Computed values

1. alpha-VTeO4: r²SCAN+U+rVV10 cV(298 K) 0.454 J/(g K)